First-principles data

- amorphous InZnO_x (In/Zn = 1/2), O atom (neighbours Zn at 1.93 Å (which has 5 O), Zn at 1.97 Å (4 O), Zn at 1.98 Å (4 O), Zn at 1.98 Å (4 O)), quenched structure 3, no defects, broadening of 1 eV, energy axis shifted so the ZnO peak matches experiment: r²SCAN with a full core hole (remark: such values missed their lab check; a learned potential made the glass) energy of the 5th of 5 peaks in the oxygen K-edge X-ray absorption spectrum 546.6 eV